Computed values

| compound | symmetry | case | method | remark | formation energy [eV] |
|---|---|---|---|---|---|
| tetragonal MgIn₂Bi | P4/mmm | neutral Bi on the In site (Bi_In), pure-element reservoirs, 32-atom supercell | r2SCAN | doubtful | 0.19 |
| monoclinic SrMg₃SnN₄ | Cm | neutral N vacancy (V_N) (site 4 of 4), pure-element reservoirs, 27-atom supercell | r2SCAN | - | 2.89 |
| tetragonal NiAl₅ | I4/mcm | neutral Al on the Ni site (Al_Ni), 48-atom host supercell, Ni-rich regime | vdW-DF-cx | doubtful: it includes the strain energy of another functional's geometry | 3.11 |
| hexagonal NiCu₁₅ | P6̄m2 | neutral interstitial O atom (Oᵢ), 48-atom host supercell, Cu-rich regime | r2SCAN | - | -0.16 |
| tetragonal BaPd₄SnP₂ | P4/mmm | neutral P vacancy (V_P), pure-element reservoirs, 32-atom supercell | SevenNet-0 (machine-learned potential) | - | 1.65 |
| InB5P3As3 | Cm | neutral In-on-As antisite (next to 2 B), 36-atom cell, from the pure elements | r2SCAN | - | 0.95 |
| Cs2Cu2SSe | Amm2 | neutral Cu-on-S antisite, 36-atom cell, from the pure elements | r²SCAN+rVV10 | - | 5.14 |
| cubic MoPd₁₂ | Im3̄ | neutral Pd vacancy (V_Pd), 26-atom host supercell, Pd-rich regime | r2SCAN | - | 1.36 |
| orthorhombic Ga₆AlP₃As₄ | Imm2 | neutral Ga vacancy (V_Ga) (site 6 of 6), pure-element reservoirs, 28-atom supercell | LDA | doubtful: it includes the strain energy of another functional's geometry | 3.97 |
| hexagonal Hf₂Pt₃Ni₃ | P6₃/mmc | neutral Pt on the Hf site (Pt_Hf) (site 2 of 2), pure-element reservoirs, 48-atom supercell | r2SCAN | - | 4.03 |
| tetragonal In₃Ga₄Sb₇ | I4̄m2 | neutral Sb vacancy (V_Sb) (site 2 of 4), pure-element reservoirs, 28-atom supercell | r2SCAN | - | 2.54 |
| monoclinic VMo₃Ge₅Si₃ | Pm | neutral Si vacancy (Vac_Si) (next to 2 Ge, 2 Mo and 2 V), pure-element reservoirs, 24-atom supercell | SevenNet-l3i5 (machine-learned potential) | - | 1.83 |
| orthorhombic Ga₅AlSb₆ | Pmm2 | neutral interstitial H atom (Hᵢ), pure-element reservoirs, 24-atom supercell | PBEsol | - | 1.23 |
| monoclinic Rb₂AgCl₇ | C2/m | neutral Cl vacancy (V_Cl) (next to 2 Cl), pure-element reservoirs, 40-atom supercell | PBEsol | - | 1.32 |
| hexagonal Y₁₀Ga₃As₃ | P6̄2m | neutral Y vacancy (V_Y) (3-fold site), pure-element reservoirs, 32-atom supercell | PBEsol | - | 2.56 |
| cubic RhZn₇ | Fm3̄m | neutral Rh on the Zn site (Rh_Zn) (next to 12 Zn), 32-atom host supercell, Rh-rich regime | MACE-MPA-0 (machine-learned potential) | - | -1.46 |